{"compound": "VZnAs", "space_group": "C2, monoclinic", "method": "DFT-PBEsol", "mean distance from the Zn site to its first shell of neighbours [Å]": 2.756}